OFR2 run on ordered Si0.5Ge0.5 [P-6m2] finished: computed band gap = 0.46 eV; vs measured: Si0.5Ge0.5 (alloy, amorphous): optical gap 1.45 eV (film, hydrogenated a-Si,Ge:H, about 50 at.% Ge, glow discharge, Tauc plot)
DFT (r2SCAN) run on Al7GaP3As4Sb [Pm] finished: harmonic average of the effective mass of holes over crystal directions = 0.296 m_0, highest Γ-point phonon frequency of the simulation cell = 433.4 cm-1, mixing enthalpy with respect to Pm Ga8P3As4Sb and Pm Al8P3As4Sb = 2.088 meV per atom
HSEsol run on AgPt2Pd2La [Imm2] finished: computed band gap = 0.00 eV
hybrid DFT (HSE06) run on ZnAlB4 [Immm] finished: DOS near E_F (about ±0.2 eV) = 0.105 states/eV per atom